Calculated properties

- Ge5Te6 [C2/m], (110) surface, 5.8 Å film: HSE06 (remark: doubtful: this k-mesh is coarse for a metal) work function Φ 4.90 eV